formula & method & nearest-neighbor Ir distance at the saddle point of the minimum-barrier hop [Å] & height h at the TS of the most favorable hop, above the top atom of the clean surface [Å] & Bader charge at the saddle point for the most favorable hop [e] & adatom spin moment magnitude (Hirshfeld) at the lowest-barrier hopping saddle point [μB] \\
\hline
a single Cr adatom on Ir(111) & r2SCAN+rVV10 & 2.47 & 2.05 & 0.82 & 4.05 \\